crystal	system	functional	remark	shortest distance from the molecule's O to the surface's Ti [angstrom]	vertical position of the precursor's Mo atom relative to the topmost non-hydrogen atom of the unperturbed layer, positive above [angstrom]	total Bader charge of the adsorbed molecule [e]
clean (100)-oriented TiN surface	dicarbonyl(methylcyclopentadienyl)(nitrosyl)molybdenum adsorbed on a full inhibitor layer of acetic acid (bound by AcOH → C2H3O2* + ½ H2; 5.6 per nm²), less one molecule per cell,, 1.78 nm² supercell	r2SCAN+rVV10	its electronic state is in doubt	2.18	0.3	-0.10